Simulation summary

the dissociation of adsorbed SiH3 into adsorbed SiH2 and H on Ru(0001) was studied in rev-vdW-DF2 (remark: this method missed its lab check), where its reaction barrier measured from the adsorbed reactant equals 0.01 eV.
Within r2SCAN+rVV10//rev-vdW-DF2, the reaction Rh(MeCp)(chd)* → Rh(cyclo[CH2CHCHCHCHCH])(MeCp)* + H* on Rh(111) (chd: 1,3-cyclohexadiene) (remark: the same calculation in rev-vdW-DF2 missed its lab check; the slab's lower magnetic state isn't used) is found to have a reaction barrier measured from the adsorbed reactant of 0.77 eV and a TS energy vs. gas-phase reactant of -0.96 eV.
the reaction Mo(CO)* → Mo* + CO* on Mo(321) was studied in optB88-vdW//rev-vdW-DF2 (remark: the same calculation in rev-vdW-DF2 missed its lab check), where its reaction barrier measured from the adsorbed reactant equals 0.35 eV.
Within RPBE//rev-vdW-DF2, SiBrI3* → SiBrI2* + I* on the Si-terminated NbSi2(10-12) surface (remark: it probably has a faster way to split; the reactant is unbound in this method, so this means little) is found to have a reaction barrier measured from the adsorbed reactant of 0.03 eV.
Si3H8(ad) → SiH3SiH2SiH2(ad) + H(ad) on Ni/Si-terminated NiSi(111) precovered with 2.6 × 10¹⁴ Si atoms/cm² (1.16 nm² surface supercell) was studied in optB88-vdW//rev-vdW-DF2 (remark: the same calculation in rev-vdW-DF2 missed its lab check on clean surfaces' barriers), where its reaction barrier measured from the adsorbed reactant equals 0.55 eV, its reverse reaction barrier with respect to separately adsorbed products equals 1.31 eV and its TS energy vs. gas-phase reactant equals -0.09 eV.
the reaction RhCp(CO)* → Rh(Cp)* + CO* on Si-terminated MnP-type RhSi(011) (axes b < a < c) was studied in RPBE//rev-vdW-DF2 (remark: the top lies below the separated reactants or products), where its reaction barrier measured from the adsorbed reactant equals -0.01 eV.
CCHCHCO* dissociation into CHCHC* and CO* on Ir(211) was studied in RPBE//rev-vdW-DF2, where its reaction barrier measured from the adsorbed reactant equals 0.43 eV.
Within rev-vdW-DF2, bond cleavage in adsorbed Mo(OH)Cl4 yielding MoOCl4* + H* on the Mo/Si termination of tetragonal MoSi2(110) (remark: this method missed its lab check) is found to have a reaction barrier measured from the adsorbed reactant of 1.31 eV.
the reaction Al(N(CH3)2)(CH3)* → Al(N(CH3)2)* + CH3* on Al-terminated Al3Ti(110) was studied in r2SCAN+rVV10//rev-vdW-DF2 (remark: the same calculation in rev-vdW-DF2 missed its lab check), where its reaction barrier measured from the adsorbed reactant equals 1.23 eV.
Within optB88-vdW//rev-vdW-DF2, SiICH2CHCH2* → SiCH2CHCH2* + I* on the Si-terminated NiSi2(111) surface (remark: the same calculation in rev-vdW-DF2 missed its lab check) is found to have a reaction barrier measured from the adsorbed reactant of 0.18 eV.
Within r2SCAN+rVV10//rev-vdW-DF2, the reaction RuCp2* → Ru(cyclo[CCHCHCHCH])(Cp)* + H* on Al-terminated RuAl(100) (remark: the same calculation in rev-vdW-DF2 missed its lab check; the barrier may be too low, as DFT didn't follow the whole path) is found to have a reaction barrier measured from the adsorbed reactant of 1.03 eV and a TS energy vs. gas-phase reactant of 0.41 eV.
Within optB88-vdW//rev-vdW-DF2, Si(CH3)(CHCH2)* dissociation into SiCHCH2* and CH3* on Cu(111) (remark: the same calculation in rev-vdW-DF2 missed its lab check) is found to have a reaction barrier measured from the adsorbed reactant of 1.20 eV.
surface decomposition of SiClF2* to SiF2* + Cl* on the Si termination of TiSi2(111) in the C54 phase was studied in optB88-vdW//rev-vdW-DF2 (remark: the same calculation in rev-vdW-DF2 missed its lab check; the saddle has no imaginary mode on a rigid slab), where its reaction barrier measured from the adsorbed reactant equals 0.32 eV.
Within RPBE//rev-vdW-DF2, the conversion of adsorbed Mo(NH2)(OH) to adsorbed Mo(H2O)(NH) on Mo/N-terminated β-Mo2N(001) (remark: the program warned about an electronic state) is found to have a reaction barrier measured from the adsorbed reactant of 1.86 eV.
the reaction Co(CO)* → Co* + CO* on Al/Co-terminated CoAl(110) was studied in RPBE//rev-vdW-DF2 (remark: the program warned about an electronic state), where its reaction barrier measured from the adsorbed reactant equals 0.10 eV.
the dissociation of adsorbed CNH2 into adsorbed CNH and H on W(110) was studied in RPBE//rev-vdW-DF2, where its reaction barrier measured from the adsorbed reactant equals 1.16 eV.